Q: What does the Wannier-Mott model (on r²SCAN's masses and permittivity) give for PbSn$_{3}$O$_{8}$ [Cmmm] (remark: by the Wannier-Mott model)?
A: The computed binding energy of the exciton that the optical gap counts is 0.09 eV.

Task: estimate the HSE06 result for InAlP$_{2}$ [Pmn2$_{1}$].
Answer: complexity factor of the holes in HSE06 4.1, hole mass in HSE06, in the lightest direction 0.19 mₑ, hole mass in HSE06, in the heaviest direction 18.14 mₑ, least vertical distance from the holes' band to the next, near its edge, in HSE06 0.11 eV, assured complexity factor of the holes in HSE06 4.1 and assured density-of-states mass of the holes in HSE06 1.16 mₑ

Task: estimate the HSE06 result for indium(III) arsenide [P4$_{2}$/mnm].
Answer: computed band gap 0.48 eV
Experiment gives InAs (cubic, F-43m) a band gap of 0.36 eV (300 K).

Q: What does r2SCAN give for FeSn$_{3}$ [Cmce]?
A: The density is 7.49 g/cm³, the energy above competing phases is 160 meV/atom, the cohesive energy is 3.45 eV/atom and the states at Fermi level is 0.41 per eV per atom.

Task: estimate the r²SCAN+U result for Li$_{3}$Ni$_{2}$TiO$_{6}$ [C2].
Answer: net magnetic moment 0.00 μB/atom

Task: estimate the HSE06 result for Ba$_{3}$O$_{2}$(O$_{2}$) [P6$_{3}$/mmc].
Answer: computed band gap 3.32 eV

Q: What does PBEsol give for Cu$_{5}$S$_{3}$ [P6$_{3}$/mmc]?
A: The bulk modulus is 84 GPa.

Q: What does GW (G₀W₀@r²SCAN) give for ScBeAlSiC$_{3}$ [P6$_{3}$mc]?
A: The computed band gap is 0.95 eV.

Q: What does r2SCAN give for a (010) slab of barium pentafluoroaluminate [P2$_{1}$/c]?
A: The adsorption energy of CO by the try's functional is -0.24 eV and the length of the adsorbed CO's bond is 1.123 Å.

Q: What does r2SCAN give for Ba2WO5 [Pnma]?
A: The Debye mean of the sound speeds is 2.85 km/s, the highest sound speed in any direction is 5.01 km/s, the lowest sound speed in any direction is 2.35 km/s, the acoustic impedance of a polycrystal is 33.5 MRayl and the least lattice thermal conductivity at 300 K by Cahill's model is 0.80 W/(m K).

Q: What does HSEsol give for LiBaCuSiTe$_{4}$ [I-4]?
A: The volume is 29.9 Å³/atom.

Q: What does r2SCAN give for a (131) slab of Cd$_{2}$I$_{3}$Br [Cmc2$_{1}$]?
A: The surface energy is 0.10 J/m2.

Task: estimate the the study of a defect in DD-RSH-CAM (with r²SCAN+rVV10's lattice and size correction) result for interstitial H in NaYGaSbO6 [Pc].
Answer: formation energy of interstitial H⁺ at the valence-band top, from H2 gas, by DD-RSH-CAM -3.11 eV

Q: What does r2SCAN give for a (100) slab of ZrNiGe [Pnma] (no spin)?
A: The work function is 3.71 eV.

Task: estimate the r²SCAN+rVV10 result for InSbTe$_{2}$ [R-3m].
Answer: density 6.52 g/cm³, energy above competing phases 89 meV/atom, cohesive energy 2.81 eV/atom and states at Fermi level 0.05 per eV per atom

Q: What does r²SCAN+rVV10 give for Ba2AuO3 [Immm]?
A: The volume is 18.1 Å³/atom.

Q: What does r²SCAN+U, at the ground state's structure give for LaMgSiPS6 [R3]?
A: The estimated depth of Ce³⁺'s 5d level below the conduction band is 0.24 eV.

Q: What does r²SCAN+U give for K$_{2}$Fe$_{2}$SnSi$_{5}$O$_{16}$ [P1]?
A: The net magnetic moment is 0.00 μB/atom.

Q: What does r²SCAN+rVV10 give for a (100) slab of thiospinel CuIr$_{2}$S$_{4}$ [Fd-3m]?
A: The surface energy is 1.14 J/m2.

Q: What does r2SCAN give for the (100) surface of Ag2CuTaTe4 [P-42m] (remark: may be polar)?
A: The surface energy is 0.41 J/m2.

Task: estimate the r2SCAN result for a (110) slab of ZnBeS$_{2}$ [F-43m].
Answer: surface energy 0.53 J/m2

Task: estimate the r2SCAN result for ZnSi$_{2}$N$_{2}$ [P-3m1].
Answer: computed band gap 0.00 eV

Task: estimate the r²SCAN+rVV10 result for RuAsTe [P2$_{1}$/c].
Answer: density 8.52 g/cm³, energy above competing phases -50 meV/atom and cohesive energy 4.56 eV/atom
In experiments on it, the density is 8.58 g/cm³ (arsenopyrite type, 298 K, X-ray density).

Q: What does r²SCAN+rVV10 give for CuUO$_{3}$Cl [Imma]?
A: The density is 6.00 g/cm³, the energy above competing phases is 102 meV/atom and the cohesive energy is 5.63 eV/atom.